According to HSE06 ΔSCF on r²SCAN+rVV10 geometries, a Hf atom (in C7H11HfN; bonded to N and 5 C, and to 4 O of the surface) of the adsorbed product of the step O-H* + O-Hf(C5H5)(NMe2)2* → (O)2Hf(C5H5)(NMe2)* + HNMe2 (earlier: HfCp(NMe2)3 binds at O-H and loses NMe2 as HNMe2) on surface-hydroxylated m-HfO2(-111) (2.3 OH_t and 2.3 OH_br per nm²) (adsorption density 0.76 nm⁻²) (remark: not checked against measurements; the product may have lower forms; less sure for a transition metal in a compound) has a Hf 4f7/2 BE shift vs. Hf bound to 3 N and 5 C in CpHf(NMe2)3 vapor of 0.38 eV.